First-principles data

(010) Nb$_{2}$W$_{3}$ surface (Fmmm), thickness t = 9.1 Å | PET-MAD-S 1.6 (machine-learned potential) | surface energy σ 3.0 J/m2
(100) GaAl$_{2}$As$_{3}$ surface (I-4m2), thickness t = 8.1 Å | BLYP (remark: doubtful: it includes the strain energy of another functional's geometry) | surface energy σ 0.5 J/m2
(001) W$_{2}$MoSi$_{6}$ surface (C222), thickness t = 13.2 Å | PET-OMat-S (machine-learned potential) | surface energy σ 1.6 J/m2
(010) ordered NiGe$_{0.5}$Si$_{0.5}$ surface (P2$_{1}$/m), thickness t = 10.1 Å | LDA (remark: doubtful: it includes the strain energy of another functional's geometry) | surface energy σ 2.2 J/m2
PbTe (lead telluride) (Fm-3m), (110) slab, thickness t = 9.0 Å | LDA | surface energy σ 0.4 J/m2
LuHf2Zr (P-6m2), (11-20) surface, 4.8 Å film | PBEsol | surface energy σ 1.7 J/m2
(110) NbNi$_{2}$Al surface (Fm-3m), thickness t = 6.3 Å | LDA (remark: doubtful: it includes the strain energy of another functional's geometry) | surface energy σ 2.5 J/m2
CsTaTe3(10-10) slab (P63/mmc, #194), film thickness 6.9 Å | WC (remark: doubtful: it includes the strain energy of another functional's geometry) | surface energy σ 0.1 J/m2